First-principles data

Crystal, Space group, System, Functional, Remark, Result
trigonal Hf3TiS4Se4, P-3m1, "N atom occupying a S lattice site (NS) (site 2 of 2), 1 in every 12 substituted", rVV10, -, density of electronic states g(E) within roughly 0.4 eV on either side of the Fermi level 0.219 states/eV per atom
trigonal In2Te, P-3m1, "neutral In self-interstitial (In_i), 54-atom simulation cell", r²SCAN+SOC, doubtful, density of electronic states g(E) within roughly 0.4 eV on either side of the Fermi level 0.299 states/eV per atom
monoclinic Pt8GaCu7, P2/m, dopants far apart, PBEsol, -, density of electronic states g(E) within roughly 0.4 eV on either side of the Fermi level 0.497 states/eV per atom
CsCl-type ruthenium monosilicide, -, "Li atom occupying a Ru lattice site (LiRu), 1 in every 16 substituted", r2SCAN, -, density of electronic states g(E) within roughly 0.4 eV on either side of the Fermi level 0.184 states/eV per atom
orthorhombic Sc6Cd5Si, Cmmm, -, LDA, -, density of electronic states g(E) within roughly 0.4 eV on either side of the Fermi level 0.861 states/eV per atom
monoclinic Zr5Se5O3, Cm, -, MVS, -, density of electronic states g(E) within roughly 0.4 eV on either side of the Fermi level 0.301 states/eV per atom
trigonal V2W3CN4, P3m1, "neutral vanadium-on-W antisite (site 3 of 3), 40-atom simulation cell", rev-vdW-DF2, "doubtful: the average over energy may be far from the value at the Fermi level itself, and can even change the other way", density of electronic states g(E) within roughly 0.4 eV on either side of the Fermi level 0.385 states/eV per atom
monoclinic La2Pt8P, Cm, "neutral vacancy on the Pt sublattice (VPt) (site 1 of 5), 33-atom simulation cell", PBEsol, -, density of electronic states g(E) within roughly 0.4 eV on either side of the Fermi level 0.462 states/eV per atom
Sr5In3, Fmmm, "Sn substituting for In (site 1 of 3), 1 in 12", r2SCAN, -, density of electronic states g(E) within roughly 0.4 eV on either side of the Fermi level 0.922 states/eV per atom
indium antimonide-IV, Cmcm, "S atom occupying a Sb lattice site (SSb) (6-fold site), 1 in every 12 substituted", PBEsol, -, density of electronic states g(E) within roughly 0.4 eV on either side of the Fermi level 0.367 states/eV per atom
hexagonal Sc3Co2In4, P-6, "Fe atom occupying a Co lattice site (FeCo) (6-fold site), 1 in every 6 substituted", r2SCAN, -, density of electronic states g(E) within roughly 0.4 eV on either side of the Fermi level 0.564 states/eV per atom; spin polarization around the Fermi energy -27.27 %; total spin moment per cell 4.179 μ_B; maximum atom-resolved spin moment 2.670 μ_B
Pd2Au8InSn, P-1, -, PBEsol, -, density of electronic states g(E) within roughly 0.4 eV on either side of the Fermi level 0.320 states/eV per atom; energy relative to the composition-weighted average of PdAu4In and PdAu4Sn in their C2/m forms -0.979 meV/atom
tetragonal TaRhCo2, P4/mmm, "Ni atom occupying a Rh lattice site (NiRh), with 12.5% nickel", r2SCAN, -, density of electronic states g(E) within roughly 0.4 eV on either side of the Fermi level 0.771 states/eV per atom
fluorite-type PtSn2, Fm-3m, "Cd substituting for Pt, 1 in 8", vdW-DF2, doubtful, density of electronic states g(E) within roughly 0.4 eV on either side of the Fermi level 0.460 states/eV per atom
cubic Mo12Rh3Pb, Fm-3, -, PBEsol, -, density of electronic states g(E) within roughly 0.4 eV on either side of the Fermi level 0.935 states/eV per atom; energy relative to the composition-weighted average of Mo3Rh and Mo3Pb in their Pm-3n forms -0.038 meV/atom
tetragonal Fe6Co4PdNi, P4mm, -, PBEsol, -, density of electronic states g(E) within roughly 0.4 eV on either side of the Fermi level 0.926 states/eV per atom; spin polarization around the Fermi energy -64.27 %; modulus of rigidity (Hill average) 66.90 GPa; VRH Young's modulus 181.5 GPa; C11 284.3 GPa; C12 139.3 GPa
orthorhombic ZrTi2N4, Cmcm, -, SCAN+rVV10, -, density of electronic states g(E) within roughly 0.4 eV on either side of the Fermi level 0.074 states/eV per atom
orthorhombic SrCu2O3, Cmmm, "F atom occupying an O lattice site (FO) (3-fold site), with 16.7% fluorine", PBEsol, -, density of electronic states g(E) within roughly 0.4 eV on either side of the Fermi level 0.320 states/eV per atom
monoclinic MoW5Ir4Ni2, Cm, -, PBEsol, -, density of electronic states g(E) within roughly 0.4 eV on either side of the Fermi level 0.746 states/eV per atom; energy relative to the composition-weighted average of Mo3Ir2Ni and W3Ir2Ni in their P-6m2 forms 0.737 meV/atom
triclinic MgCu3Zn9, P-1, "neutral Mg-on-Cu antisite (MgCu) (next to 2 Cu and 8 Zn), 26-atom simulation cell", GAM, -, density of electronic states g(E) within roughly 0.4 eV on either side of the Fermi level 0.298 states/eV per atom
tetragonal ScAg4, I4/m, "Pb atom occupying an Ag lattice site (PbAg), with 4.17% lead", HISS, -, density of electronic states g(E) within roughly 0.4 eV on either side of the Fermi level 0.233 states/eV per atom
triclinic TaWMo4P6, P1, "neutral vacancy on the Mo sublattice (VMo) (site 2 of 4), 36-atom simulation cell", HSE06, -, density of electronic states g(E) within roughly 0.4 eV on either side of the Fermi level 0.310 states/eV per atom
Ta5W4Mo, P4/mmm, "Mn substituting for Ta (site 3 of 3), 1 in 20", PBEsol, -, density of electronic states g(E) within roughly 0.4 eV on either side of the Fermi level 0.678 states/eV per atom
In3Ga3AsSb5, Cm, "neutral In interstitial, 36-atom cell", PBEsol, -, density of electronic states g(E) within roughly 0.4 eV on either side of the Fermi level 0.136 states/eV per atom
orthorhombic V2NbMoTe8, Pmm2, -, r²SCAN+rVV10, -, density of electronic states g(E) within roughly 0.4 eV on either side of the Fermi level 0.410 states/eV per atom; maximum atom-resolved spin moment 1.306 μ_B
orthorhombic Sr2Ga3, Fdd2, -, HSEsol, -, density of electronic states g(E) within roughly 0.4 eV on either side of the Fermi level 0.414 states/eV per atom
orthorhombic HfFeB4, Cmmm, "neutral interstitial C (C_i), 24-atom simulation cell", HSE06, -, density of electronic states g(E) within roughly 0.4 eV on either side of the Fermi level 0.240 states/eV per atom
tetragonal MnFe5CoNi5, P4mm, "Cr atom occupying a Fe lattice site (CrFe) (site 4 of 5), with 20% chromium", vdW-DF-C09, -, density of electronic states g(E) within roughly 0.4 eV on either side of the Fermi level 1.038 states/eV per atom; spin polarization around the Fermi energy -6.07 %; total spin moment per cell 12.86 μ_B; maximum atom-resolved spin moment 2.485 μ_B
orthorhombic TaIr, Pmma, -, vdW-DF-cx, -, density of electronic states g(E) within roughly 0.4 eV on either side of the Fermi level 0.773 states/eV per atom
orthorhombic Ta7W5, Cmmm, "Ti atom occupying a W lattice site (TiW) (next to 7 Ta and 7 W), 1 in every 10 substituted", SG4, -, density of electronic states g(E) within roughly 0.4 eV on either side of the Fermi level 0.934 states/eV per atom
monoclinic Y4SnSbSeS, P2/m, -, LDA, -, density of electronic states g(E) within roughly 0.4 eV on either side of the Fermi level 0.338 states/eV per atom; energy relative to the composition-weighted average of Y4SnSbSe2 and Y4SnSbS2 in their P2/m forms 4.065 meV/atom
hexagonal Zr3N2S, P6_3/mmc, -, r2SCAN, -, density of electronic states g(E) within roughly 0.4 eV on either side of the Fermi level 0.282 states/eV per atom